DFT results

[HSE] HgZn5Se2Te4 (space group P3m1): calculated minimum vertical band gap = 0.763 eV, hole effective mass (harmonic mean over directions) = 0.290 m0